low-density amorphous structure of InGaZnO₄ at 5.24 grams per cubic centimetre, O atom (of a hydroxyl; neighbours Ga at 1.88 Å (which has 4 O), In at 2.17 Å (5 O); H at 0.977 Å; 0.98 Å from the defect) at interstitial H (charge +1; as a hydroxyl; nearest metals Ga at 2.3 Å, Zn at 2.5 Å, In at 2.6 Å, Ga at 2.8 Å and Zn at 3.4 Å)
functional: HSE06 on r2SCAN geometries
remark: such values missed their lab check; a learned potential made the glass; includes a lasting rearrangement of the glass
oxygen-17 quadrupolar coupling C_Q: 6.91 MHz
quadrupolar asymmetry parameter η_Q: 0.71

a-SiO₂ surface, OH coverage 4.1 nm⁻², reaction O-H* + O-AlEt2* → (O)2AlEt* + C2H6 (later ligand exchange; following O-H* + AlEt3 → O-AlEt2* + C2H6; the grafted Al is bonded to one O and one OH of the surface), 1.45 nm² cell
functional: transition-state theory on ωB97M-V//r2SCAN+rVV10
remark: r2SCAN+rVV10 missed its lab check on barriers; a higher saddle may lie on the way; one patch of a glass that a learned potential made
log10 of k in 1/s for the activated step at a temperature of 100 °C: 4.8
log10 of k in 1/s for the activated step at a temperature of 200 °C: 6.4
log10 of k in 1/s for the activated step at a temperature of 300 °C: 7.4
log10 of k in 1/s for the activated step at a temperature of 400 °C: 8.1